{"formula": "Pt2ZrCaAs2", "sg": "P6_3/mmc", "xc": "r²SCAN", "V/N [Å³ per atom]": 20}
{"formula": "Mg4ScLa", "sg": "Cm", "xc": "r²SCAN", "V/N [Å³ per atom]": 26}
{"formula": "NpTlK2F8", "sg": "I-4m2", "xc": "r²SCAN", "V/N [Å³ per atom]": 18}
{"formula": "CuSr3Te2O9", "sg": "P-3m1", "xc": "r²SCAN", "V/N [Å³ per atom]": 13}